DFT results

α-cristobalite SiO2(101) with 4.9 single silanols per nm², band of the Si-O stretch of OH bonded to Si (mixed with the bend of OH bonded to Si; motion of the slab's own bonds; the lower in wavenumber of 2 such; 3 modes per cell) at the reacting site before the step O-HfCl3* + glycol → O-HfCl2(OCH2CH2OH)* + HCl (earlier: HfCl4 binds at O-H and loses Cl as HCl), 1.6 nm² cell by DFT-PBEsol (remark: not checked against measurements; rough, from few k-points) → infrared intensity (per cell, summed over both in-plane directions) 350 km/mol
bare Mo(110) surface, band of the bend of CH bonded to two C and Ru (mixed with the bend of CH bonded to two C and two Mo; the 6th highest in wavenumber of 6 such; 4 modes per cell) at the reacting site after the step RuCp2 → Ru(C5H5)* + C5H5*, in-plane cell area of 1.1 nm² by DFT-PBEsol (remark: not checked against measurements; the product may have lower forms) → infrared intensity (per cell, field normal to the surface) 48 km/mol
β-Si3N4(0001) functionalized with NH2 at 6.0/nm² and NH at 6.0/nm², band of the rock of NH2 bonded to Si (5 modes per cell) at the reacting site before the step N-H* + Hf(NMe2)4 → N-Hf(NMe2)3* + HNMe2, in-plane cell area of 1.5 nm² by r²SCAN+rVV10 (remark: not checked against measurements) → infrared intensity (per cell, field normal to the surface) 8.3 km/mol
OH-terminated α-Al2O3(0001) with 15.3 bridging OH nm⁻², band of the antisymmetric Hf-O stretch of O bonded to two Al and Hf (mixed with the bend of OH bonded to two Al; skeletal bend at Al bonded to six O; the lower in wavenumber of 2 such; one mode per cell) at the reacting site after the step O-H* + (O)2HfCl2* → (O)3HfCl* + HCl (earlier: HfCl4 binds at O-H and loses Cl as HCl, then the grafted group loses Cl as HCl to another O-H), in-plane cell area of 1.4 nm² by DFT-PBEsol (remark: not checked against measurements; the product may have lower forms; less sure, as it couples to atoms that were held) → infrared intensity (per cell, field normal to the surface) 1.0 km/mol